Simulation summary

r²SCAN+rVV10 predicts that the reaction [C4H9S]* + Ru(EtCp)2 → EtCp* + [C4H9S]Ru(EtCp) (Ru(EtCp)2 = bis(ethylcyclopentadienyl)ruthenium) at a full inhibitor layer of butanethiol (bound by BuSH + OH* → C4H9S* + H2O; 3.1 per nm²), less one molecule per cell, on OH-terminated amorphous Ta2O5 (4.7 OH nm⁻²) (1.27 nm² cell) (remark: not checked against measurements; one patch of a glass that a learned potential made; the slab has a lower form) has an overall energy change of reaction from isolated reactants to isolated products of 1.36 eV. ωB97M(2)//PBE0-D3(BJ) predicts that the gas-phase reaction cyclo[C(CH3)(SiH3)CHCHCHCH] → cyclo[C(CH2)CHCHCHCH] + SiH4 (remark: not checked against measurements) has a ΔH_298K of reaction of 115.7 kJ mol⁻¹. r²SCAN predicts that an O atom (bonded to 1 In, 1 Ga and 1 Zn; 3.87 Å from the defect) at interstitial H (charge +1; as a hydroxyl; nearest metals Ga at 2.3 Å, Zn at 2.5 Å, In at 2.6 Å, Ga at 2.8 Å and Zn at 3.4 Å) in amorphous InGaZnO4 with a low mass density of 5.24 g cm⁻³ (remark: not checked against measurements; a learned potential made the glass; includes a lasting rearrangement of the glass; without the cell's charged background, about 0.2 eV higher per unit of positive charge; with the core hole its sign may differ) has an initial-state O 1s binding energy relative to the average for oxygen in the defect-free film of -0.03 eV and an O 1s binding energy shift in the initial-state approximation, relative to the same atom without the defect of 0.14 eV. rev-vdW-DF2 gives the reaction AlCpCl2* → AlCl2* + (Cp)* on Al/Ni-terminated NiAl(110) an Al–C distance in the transition state, breaking bond of 2.75 Å, an abs(ν_imag) at the TS, rigid slab of 44 1/cm, a transition-state net Bader charge of the adsorbate of -0.60 e and an E_ZPE(TS) − E_ZPE(IS) of -0.04 eV. CCSD(T)//ωB97X-D3(BJ) predicts that electron-impact dissociative attachment of CaI2 gas forming CaI and I⁻ (remark: not checked against measurements) has a thermochemical threshold at 0 K of 0.71 eV. GGA-PBEsol gives substitutional W on the Ru site at the Σ3 (111)[1-10] symmetric tilt grain boundary of CsCl-type RuAl (one solute atom per 0.62 nm²) (remark: not checked against measurements; the fracture surfaces are metastable) a solute-induced change in the work of separation per solute atom in the Rice-Wang model, solute staying where cleavage leaves it (negative = embrittling) of -0.31 eV. harmonic transition-state theory on r²SCAN+rVV10//rev-vdW-DF2 gives the dissociation of adsorbed SiHCl3 into adsorbed SiHCl2 and Cl on Mo(111) (remark: the same calculation in rev-vdW-DF2 missed its lab check on barriers; it probably has a faster way to split; the saddle is mainly another motion than the bond's breaking) a log10 k_f(200 °C) in s⁻¹ of 10.2, a log10 k_f(300 °C) in s⁻¹ of 10.6, a log10 k_f(400 °C) in s⁻¹ of 10.9, a log10 of the backward rate constant in site⁻¹ s⁻¹ at 300 °C and unit coverages of -16.9 and a log10 of the fraction of gas-phase collisions with the surface that lead to reaction at 300 °C of 0.0. HISS predicts that the O-site F dopant in amorphous InGaZnO (In/Ga/Zn = 2/1/3) (at an O site originally bonded to Ga at 1.84 Å, Zn at 2.00 Å, Ga at 2.15 Å, In at 2.18 Å, Fermi level at the conduction band minimum, against ½F2 and ½O2) (remark: a learned potential made the glass; not checked against measurements; one site in one model) has an energy required to form the defect in charge state +1 of -0.29 eV and an energy required to form the defect in charge state -1 of 0.30 eV. r²SCAN+rVV10 predicts that the reaction Ru(tmm)(CO)3 → Ru(tmm)(CO)2* + CO (Ru(tmm)(CO)3 = tricarbonyl(trimethylenemethane)ruthenium) on α-cristobalite SiO2(101) surface with 4.9 Si-H groups per nm² (1.63 nm² cell) has a lower bound for the imaginary normal-mode frequency of the first-order saddle point of 61 1/cm and a ΔE_ZPE of the transition state with respect to the isolated reactants of -0.05 eV. r²SCAN with semicore states gives an O atom (bonded to 1 In, 2 Ga and 1 Zn at 1.83 to 2.37 Å) in amorphous oxide with a metal composition of In:Ga:Zn = 2:3:1 (defect-free, quenched sample 1) (remark: such values missed their lab check; a learned potential made the glass) an oxygen-17 quadrupolar coupling C_Q of 4.17 MHz. r²SCAN+rVV10 gives the Mo monomer on Ru(0001) with a quarter of the first-layer atoms replaced by Ni (remark: this method missed its lab check on metal adatoms; the added element's arrangement is assumed) an adatom adsorption energy, E_ads = E(slab+atom) − E(slab) − E(atom) of -5.043 eV. PBEsol on r²SCAN geometries gives amorphous W36Si14N50 with one W atom replaced by Rh (mean over sites) (remark: not checked against measurements; a learned potential made the glass; some hops differ from the host atom's; only 2 sites gave a value; sites were chosen for an easy hop of the host's atom) an attractive interaction energy with a neighbouring W vacancy (negative if repulsive) of 0.19 eV. LAK on r²SCAN geometries gives an O atom (bonded to 2 In and 1 Ga; 3.99 Å from the defect) at an O vacancy (charge +2; the missing O was bonded to 4 In; nearest metals In at 2.1 Å, In at 2.5 Å, In at 2.6 Å, In at 2.7 Å and Zn at 3.6 Å) in amorphous oxide with a metal composition of In:Ga:Zn = 2:1:1 (remark: such values missed their lab check; a learned potential made the glass) an oxygen-17 quadrupolar coupling C_Q of 4.37 MHz. HISS predicts that Mn at the Hf position (Mn_Hf) in monoclinic hafnium(IV) oxide (net spin 3 μB at charge 0 and 4 μB at charge -1) (remark: the host also self-traps holes; such values missed their lab check) has a free-to-bound emission linewidth at 0 K (hole capture in charge state -1) of 0.54 eV. r²SCAN ΔSCF on r²SCAN+rVV10 geometries gives a Hf atom (in C9H24HfN3; bonded to 3 N, and to 3 O of the surface) of the adsorbed product of the step O-H* + Hf(NEtMe)4 → O-Hf(NEtMe)3* + HNEtMe on surface-hydroxylated (0001) α-Al2O3 (areal density of bridging OH = 15.3 nm⁻²) (coverage 0.73 per nm²) (remark: its lab check passed, but had no case like this; its calibration, in a metal, may not carry over; the product may have lower forms; less sure for a transition metal in a compound) a Hf 4f7/2 binding energy (referenced to the vacuum level of the adsorbate-free surface, calibrated to one measured line) of 19.16 eV. HSE06-D3(BJ)//r²SCAN+rVV10 gives the etch step (*Ge)2(*GeH)GeH + HF(g) → (*Ge)2GeHF + *GeH2 (HF breaking the Ge-Ge dimer bond) on (2×1)-reconstructed Ge(100) surface with each dimer atom capped by a single H (1.28 nm² cell) (remark: r2SCAN+rVV10 missed its lab check on barriers) an intrinsic activation barrier (referenced to the adsorbed reactants) of 1.45 eV, a transition-state energy relative to the separated reactants of 1.30 eV and an activation energy of the reverse reaction of 1.53 eV. r²SCAN+rVV10 gives the reaction Si-O + H2 → Si-H + H-O of one molecule with one Si-O bond in P-doped silica glass (PSG, atomic P/Si = 1/8, Si32P4O74 supercell) (at one 1.62 Å bond picked as typical, with the attacked Si bonded to 4 O, and the leaving O to 2 Si at an angle of 148° to the bond) (remark: barely checked against measurements; the glass is a bond-switching model; probably about 0.2 eV too low, to judge by coupled cluster on molecules) a reaction barrier measured from the free molecule and the empty glass of 2.75 eV and an activation barrier ΔE‡ referenced to the molecule's most stable precursor state at the bond of 2.67 eV. HSE gives Fe at an interstitial site (Fe_i) in zincblende aluminium arsenide (F-43m) (neutral, 2 unpaired electrons) an on-site IFC of Fe (isotropic) of 3.9 eV/Å². RPBE on r²SCAN geometries gives the recoil ejection of SiCl from the surface of (111) face of silicon with every top atom singly terminated by hydrogen and a subsequent HCl loading of 0.9 nm⁻² (kick along the outward normal to the group SiCl as a whole, which has 3 Si-Si bonds to the surface and whose Si lies 2.24 Å below the highest atom, 1.15 nm² cell at 0 K) (remark: the same calculation in r2SCAN missed its lab check on differences between elements' cohesive energies) an unrelaxed binding energy of SiCl (cost of removal as a neutral unit, all atoms fixed) of 5.34 eV. HSE predicts that C at an interstitial site (C_i) in 3R-moly disulfide (remark: a lower state may be missing; a further charge may be stable; this method missed its lab check) has an only stable charge state of 0.00 e. ωB97M-V//ωB97X-D3(BJ) gives gaseous BO(OH) (name: hydroxooxoboron) a change in cation energy upon geometry optimization from the neutral structure of -0.42 eV. rev-vdW-DF2 gives the CH3CH(CH3)NC(CH3)O/Cu(111) adsorption system a q_Bader(ads) of -0.57 e, a Δφ on adsorption at 0.9 nm² per adsorbate of -1.27 eV and a highest unscaled harmonic adsorbate frequency ω_max of 3060 1/cm. r²SCAN on r²SCAN+rVV10 geometries predicts that the adsorbed product of the step SiMe3* → SiMe2* + Me* (earlier: SiMe3(NMe2) dissociates at its bond to NMe2) on clean (111) surface of iridium (coverage 0.98 per nm²) (remark: the product may have lower forms) has a work function after adsorption of 4.20 eV. r²SCAN ΔSCF predicts that an In atom (with a share of the trapped electrons; neighbours O at 2.17, 2.19, 2.22 and 2.28 Å; nearest metal In at 2.80 Å; 1.95 Å from the defect) at an O vacancy (charge 0; the missing O was bonded to 3 In; nearest metals In at 1.7 Å, In at 2.0 Å, In at 2.6 Å, Zn at 3.3 Å and In at 3.6 Å) in amorphous In-Ga-Zn oxide (In:Ga:Zn = 3:1:1) (remark: not checked against measurements; a learned potential made the glass) has an In 3d XPS binding energy shift vs. the mean over In atoms in the defect-free film of -0.31 eV.